compound, space group, case, method, remark, result
intermetallic Sr₂PdAg, P2₁/m, -, DFT (PBEsol), -, mean density of states in a window of roughly ±0.2 eV centred on EF 0.498 states/eV per atom; modulus of rigidity (Hill average) 19.06 GPa; E_VRH 48.92 GPa; ν_VRH 0.283; polycrystalline longitudinal elastic wave velocity vl 3.307 km/s; transverse elastic wave velocity in the polycrystal 1.819 km/s
Ti₂CSb, P6₃/mmc, -, DFT (PBEsol), -, mean density of states in a window of roughly ±0.2 eV centred on EF 0.666 states/eV per atom; modulus of rigidity (Hill average) 62.94 GPa; E_VRH 165.8 GPa; second-order elastic constant C11 217.9 GPa; second-order elastic constant C12 152.0 GPa; second-order elastic constant C13 92.77 GPa
(110) intermetallic V₄MoMn₅ surface, P4/mmm, film thickness 4.0 Å, HSE06 hybrid DFT, doubtful, mean density of states in a window of roughly ±0.2 eV centred on EF 0.616 states/eV per atom
(100) intermetallic MgPd₈ surface, I4/mmm, film thickness 12.4 Å, r2SCAN+SOC, -, mean density of states in a window of roughly ±0.2 eV centred on EF 1.304 states/eV per atom
hcp Ru, P63/mmc, "(10-11) surface, 6.1 Å film", DFT-LDA, -, mean density of states in a window of roughly ±0.2 eV centred on EF 1.474 states/eV per atom
(110) intermetallic FeCo₂Ni surface, P4mm, film thickness 7.0 Å, BEEF-vdW, -, mean density of states in a window of roughly ±0.2 eV centred on EF 1.077 states/eV per atom; spin polarisation near the Fermi level -70.55 %; largest atomic spin magnetic moment 2.901 μ_B
(110) intermetallic Co₄CuAl₅ surface, P4/mmm, film thickness 8.0 Å, r2SCAN meta-GGA, -, mean density of states in a window of roughly ±0.2 eV centred on EF 0.568 states/eV per atom
intermetallic Zr₃PtPd₂Al₃, P6̄2m, -, OFR2, -, mean density of states in a window of roughly ±0.2 eV centred on EF 0.695 states/eV per atom
(100) intermetallic NbRu₃ surface, I4/mmm, film thickness 7.7 Å, DFT (PBEsol), -, mean density of states in a window of roughly ±0.2 eV centred on EF 1.155 states/eV per atom
intermetallic MgY₂Ag, P4/mmm, -, HSE06 hybrid DFT, -, mean density of states in a window of roughly ±0.2 eV centred on EF 0.734 states/eV per atom; average electron speed at the Fermi level 4.171 10⁵ m/s
(010) intermetallic CaLaNiCu surface, Amm2, film thickness 7.9 Å, DFT (PBEsol), -, mean density of states in a window of roughly ±0.2 eV centred on EF 0.919 states/eV per atom
(0001) intermetallic ScPd₃Au₃ surface, R3̄, film thickness 9.3 Å, v2-sregTM, -, mean density of states in a window of roughly ±0.2 eV centred on EF 0.432 states/eV per atom
Zr2Zn3, Fdd2, -, r2SCAN meta-GGA, -, mean density of states in a window of roughly ±0.2 eV centred on EF 0.871 states/eV per atom
intermetallic ScZrBi, -, "(001) surface slab, ≈8-Å-thick layer with the outermost Sc substituted by Li, indices in the ordered crystal's lattice basis", mTASK, -, mean density of states in a window of roughly ±0.2 eV centred on EF 0.816 states/eV per atom
Ti₄CP₂N, P3̄m1, -, DFT (PBEsol), -, mean density of states in a window of roughly ±0.2 eV centred on EF 0.460 states/eV per atom; modulus of rigidity (Hill average) 125.4 GPa; E_VRH 312.7 GPa; second-order elastic constant C11 310.3 GPa; second-order elastic constant C12 130.2 GPa; second-order elastic constant C13 150.0 GPa
(001) intermetallic LaIn₃Bi₂ surface, C2/c, film thickness 4.6 Å, DFT (PBEsol), doubtful, mean density of states in a window of roughly ±0.2 eV centred on EF 0.455 states/eV per atom
(100) intermetallic Pt₂Ag₅ surface, C2/m, film thickness 8.9 Å, WC, doubtful, mean density of states in a window of roughly ±0.2 eV centred on EF 0.317 states/eV per atom
(010) intermetallic Pt₇Cu₅ surface, C2/m, film thickness 12.1 Å, DFT (PBEsol), -, mean density of states in a window of roughly ±0.2 eV centred on EF 1.130 states/eV per atom
TaV₃Te₈ (tantalum vanadium telluride), R3̄m, "two-dimensional crystal, thickness 1 layer", TM, -, mean density of states in a window of roughly ±0.2 eV centred on EF 0.595 states/eV per atom; spin polarisation near the Fermi level 46.48 %; largest atomic spin magnetic moment 1.390 μ_B
(100) CuUPO surface, P4/nmm, film thickness 3.7 Å, r2SCAN meta-GGA, -, mean density of states in a window of roughly ±0.2 eV centred on EF 0.629 states/eV per atom; spin polarisation near the Fermi level 93.28 %; largest atomic spin magnetic moment 2.031 μ_B
(101̄0) intermetallic Sc₄IrCu₂Al surface, R3̄m, film thickness 6.6 Å, HISS, -, mean density of states in a window of roughly ±0.2 eV centred on EF 0.502 states/eV per atom
(101) intermetallic Sr₂CaAu₂ surface, P4/mbm, film thickness 11.8 Å, r2SCAN meta-GGA, -, mean density of states in a window of roughly ±0.2 eV centred on EF 0.645 states/eV per atom
Nb6Cr7, R-3m, "(10-11) surface, 12.5 Å film", r2SCAN meta-GGA, -, mean density of states in a window of roughly ±0.2 eV centred on EF 1.048 states/eV per atom
Rh₃Si (rhodium silicide), I4/mcm, "(101) slab, film thickness 4.3 Å", HSEsol, -, mean density of states in a window of roughly ±0.2 eV centred on EF 0.715 states/eV per atom
ordered Hf₀.₇₅Ti₀.₂₅P, P3m1, -, r2SCAN+SOC, -, mean density of states in a window of roughly ±0.2 eV centred on EF 0.285 states/eV per atom
La₂AlSi (lanthanum aluminum silicide), Pmc2₁, "(010) slab, film thickness 6.1 Å", HSE06 hybrid DFT, -, mean density of states in a window of roughly ±0.2 eV centred on EF 0.981 states/eV per atom
MnP-type PtGe, Pnma, "(110) surface, 6.2 Å film", r2SCAN meta-GGA, -, mean density of states in a window of roughly ±0.2 eV centred on EF 0.360 states/eV per atom
(100) intermetallic CaMg₅Ga₂ surface, Immm, film thickness 10.1 Å, r2SCAN meta-GGA, doubtful, mean density of states in a window of roughly ±0.2 eV centred on EF 0.379 states/eV per atom
HfMoN₂ (hafnium molybdenum nitride), Pnma, "(100) slab, film thickness 5.4 Å", HSE12s, -, mean density of states in a window of roughly ±0.2 eV centred on EF 0.254 states/eV per atom
(112̄0) intermetallic MnRh₃Ga₂ surface, P3̄m1, film thickness 4.2 Å, HSE06 hybrid DFT, -, mean density of states in a window of roughly ±0.2 eV centred on EF 0.341 states/eV per atom; spin polarisation near the Fermi level -16.45 %; largest atomic spin magnetic moment 4.294 μ_B
FeAs₄ (iron arsenide), C2/m, "(001) slab, film thickness 18.6 Å", optPBE-vdW, -, mean density of states in a window of roughly ±0.2 eV centred on EF 0.398 states/eV per atom
(110) intermetallic Nb₄Mo₃Cr surface, P4/mmm, film thickness 4.5 Å, DFT (PBEsol), -, mean density of states in a window of roughly ±0.2 eV centred on EF 1.405 states/eV per atom; spin polarisation near the Fermi level -2.91 %; largest atomic spin magnetic moment 1.320 μ_B